PBEsol + non-self-consistent spin-orbit coupling on rescaled r2SCAN geometries predicts that a free-standing 1.06 nm diameter [100] nanowire of RhSi (P213) (32 atoms per repeat, as Rh16Si16, 300 K, current along the wire) (remark: not checked against measurements) has a ballistic quantum conductance at ΔE_F = -0.2 eV of 2.60 G₀, a ballistic quantum conductance at ΔE_F = -0.1 eV of 2.44 G₀, a ballistic quantum conductance at ΔE_F = +0.1 eV of 2.31 G₀ and a ballistic quantum conductance at ΔE_F = +0.2 eV of 2.27 G₀.
PBEsol + non-self-consistent spin-orbit coupling on rescaled r2SCAN geometries gives a free-standing [100] NW (diameter 1.2 nm) of PtAl (P213, #198) (wire stoichiometry Al19Pt19, 38 atoms in the 1D unit cell, temperature 300 K, axial current flow) (remark: not checked against measurements) a ballistic quantum conductance at ΔE_F = -0.2 eV of 3.18 G₀, a ballistic quantum conductance at ΔE_F = -0.1 eV of 3.19 G₀, a ballistic quantum conductance at ΔE_F = +0.1 eV of 3.80 G₀ and a ballistic quantum conductance at ΔE_F = +0.2 eV of 3.91 G₀.
PBEsol on rescaled r2SCAN geometries predicts that a free-standing [001] NW (diameter 0.48 nm) of copper dialuminide (CuAl2) (I4/mcm, #140) (wire stoichiometry Al4Cu2, 6 atoms in the 1D unit cell, temperature 300 K, axial current flow) (remark: not checked against measurements) has a ballistic quantum conductance at ΔE_F = -0.2 eV of 3.01 G₀, a ballistic quantum conductance at ΔE_F = -0.1 eV of 2.27 G₀, a ballistic quantum conductance at ΔE_F = +0.1 eV of 2.70 G₀ and a ballistic quantum conductance at ΔE_F = +0.2 eV of 4.47 G₀.
r2SCAN meta-GGA gives a free-standing [100] NW (diameter 0.95 nm) of rhodium aluminide (RhAl) (Pm-3m, #221) (wire stoichiometry Al8Rh8, 16 atoms in the 1D unit cell, temperature 300 K, axial current flow) (remark: not checked against measurements) a Sharvin conductance of 7.12 G₀, a ballistic conductance per unit cross-sectional area of 0.778 ×10¹⁵ S/m², a ballistic G/A as a fraction of the bulk value of 1.66 and a bulk-normalized conductivity (CRTA, same τ as bulk) of 1.46.